First-principles data

Mg4MnO5 (space group R-3m), neutral O vacancy (site 3 of 3), 40-atom cell
functional: PBE
total magnetic moment per cell: 20 μB
largest atomic spin magnetic moment: 4.433 μB